Computed values

According to r2SCAN+rVV10, C11H21N2O5P in P21 has a ΔE$_{hull}$ of 195 meV per atom, an atomization energy per atom of 4.43 eV atom⁻¹ and a theoretical density of 1.45 g/cc.
At the r²SCAN level, CaY in P3m1 shows a density of states at the Fermi level of 0.59 per eV per atom.
At the r²SCAN level, Ti$_{8}$PdSi$_{2}$Sb$_{4}$ in I$\bar{4}$2m shows a bulk modulus B$_{0}$ of 117 GPa.
According to r²SCAN, Ba$_{2}$Ag$_{5}$Ga$_{5}$ in Amm2 has an Im ε$_{inter}$ at ħω = 0.5 eV of 61, an Im ε$_{inter}$ at ħω = 0.75 eV of 53, an Im ε$_{inter}$ at ħω = 1 eV of 35, an Im ε$_{inter}$ at ħω = 1.25 eV of 35, an Im ε$_{inter}$ at ħω = 1.5 eV of 28 and an Im ε$_{inter}$ at ħω = 2 eV of 22.
At the r2SCAN+U level, Li$_{2}$MnP$_{2}$O$_{7}$ in P2$_{1}$/c shows a C$_{46}$ of 0.8 GPa.
According to HSE06, RuRh$_{2}$ in C2/m has a calculated band gap E$_{g}$ of 0.0 eV.
At the r²SCAN level, Y$_{2}$Co$_{5}$B$_{2}$ in Cmcm shows a number of electrons in occupied 4d states per Y atom of 2.3, an Y 4d-band center vs. E$_{F}$ (occupied states) of -2.35 eV, a number of electrons in occupied 3d states per Co atom of 7.8, a Co 3d-band center vs. E$_{F}$ (occupied states) of -1.99 eV, a number of electrons in occupied 2p states per B atom of 2.7 and a B 2p-band center vs. E$_{F}$ (occupied states) of -3.89 eV.
At the r²SCAN level, Ba$_{2}$AgAu$_{3}$In$_{4}$ in P$\bar{4}$m2 shows a width of the energy range where the principal components of Re ε differ in sign of 0.00 eV and a mean imaginary dielectric constant ε₂ due to interband transitions at wavelengths of 800 to 2500 nm of 31.
At the r²SCAN level, the 99Ru nuclear gamma resonance (NGR) spectrum of La$_{4}$RuPd$_{2}$ in C2/m shows a δ$_{IS}$ (Ru, rel. to Ru metal) of 0.40 mm/s, a quadrupole coupling eQV_zz at the Ru site of 0.47 mm/s, a Ru-site V$_{zz}$ of 6.02 ×10²¹ V/m² and a quadrupole asymmetry parameter for ruthenium of 0.12.
At the r²SCAN level, SrRh$_{3}$P$_{3}$ in C2/m shows a Sr-site V$_{zz}$ of -2.38 ×10²¹ V/m², a quadrupole asymmetry parameter for strontium of 0.19, a magnitude of the Sr quadrupole coupling constant of 17.5 MHz and a highest nuclear quadrupole resonance frequency of strontium of 2.91 MHz.
According to r²SCAN, Tl2SiF6 in Fm-3m has a C$_{11}$ of 34.6 GPa, a C$_{12}$ of 21.1 GPa and a C$_{44}$ of 5.8 GPa.
According to r²SCAN, Ca$_{3}$NiGe$_{3}$ in C2/m has a C$_{11}$ of 98.1 GPa, a C$_{12}$ of 32.8 GPa, a C$_{13}$ of 30.5 GPa, a C$_{22}$ of 126 GPa, a C$_{23}$ of 37.7 GPa and a C$_{33}$ of 120 GPa.
At the r²SCAN level, Sr2AgAu7 in P-4m2 shows a V/N of 23 Å3/atom.
According to r2SCAN+rVV10, C$_{6}$H$_{20}$N$_{2}$O$_{9}$Pt in P$\bar{1}$ has a number of electrons in occupied 2p states per C atom of 2.5, a centre of gravity of the occupied C 2p states with respect to the top of the valence band of -5.03 eV, a number of electrons in occupied 2p states per O atom of 4.9 and a centre of gravity of the occupied O 2p states with respect to the top of the valence band of -4.00 eV.
At the r²SCAN level, Ba$_{8}$IrAg$_{2}$Au in P2/m shows a C$_{46}$ of 2.4 GPa.
At the r²SCAN level, Zr3TcHg2 in P4/mmm shows a calculated energy gap including spin-orbit interaction of 0.00 eV.
According to r²SCAN, IrCuGa$_{2}$ in Cmme has a real part of the relative permittivity at 633 nm of 13 and an imaginary part of the dielectric function at 633 nm of 25.
According to r²SCAN, VCr$_{2}$ in I4/mmm has an Im ε$_{inter}$ at ħω = 0.5 eV of 32, an Im ε$_{inter}$ at ħω = 0.75 eV of 14, an Im ε$_{inter}$ at ħω = 1 eV of 19, an Im ε$_{inter}$ at ħω = 1.25 eV of 14, an Im ε$_{inter}$ at ħω = 1.5 eV of 13 and an Im ε$_{inter}$ at ħω = 2 eV of 28.
At the r2SCAN+rVV10 level, Tl$_{2}$TcCl$_{4}$F$_{2}$ in C2/m shows a Curie–Weiss temperature of -38 K.
At the r²SCAN level, Cs$_{2}$C$_{2}$ in P$\bar{6}$2m shows an enthalpy of formation of 0.2 eV atom⁻¹.
At the r2SCAN+rVV10 level, YSiTe$_{3}$ in P$\bar{3}$1m shows a splitting of the top two valence bands of 0.00 eV.
According to r²SCAN, Ti$_{2}$MoPt in P4/mmm has an unscreened plasma frequency of 4.94 eV, a Fermi velocity v$_{F}$ (rms) of 5.29 ×10⁵ m/s, a product of resistivity and mean free path of 11.5 ×10⁻¹⁶ Ω m², a lowest free-carrier plasma energy of 4.19 eV, a max. plasma freq. of 6.16 eV and a resistivity–mean free path product along the best axis of 8.08 ×10⁻¹⁶ Ω m².
At the r2SCAN + spin-orbit coupling level, Cs$_{5}$RbF$_{6}$ in C2/m shows a magnitude of the valence-band spin splitting of 0.00 meV, a spin-splitting parameter α of the valence band of 0.00 eV Å, a spin splitting of the conduction band of 0.00 meV and a spin-splitting strength α in the conduction band of 0.00 eV Å.
According to r²SCAN, La2Pt3Al4Si2 in Cmmm has a C$_{44}$ of 56.4 GPa, a C$_{55}$ of 45.4 GPa and a C$_{66}$ of 54.5 GPa.